Calculated properties

crystal	symmetry	method	result
BeHg4Te5	I-4, #82	HSE06 hybrid DFT	lattice constant a 10.04 Å; lattice constant c 6.378 Å; density 7.488 g/cm³; mean distance to the nearest neighbour 2.644 Å
Mg3Cu2In	P4/mmm, #123	HSE06 hybrid DFT	volume 18.1 Å³ per atom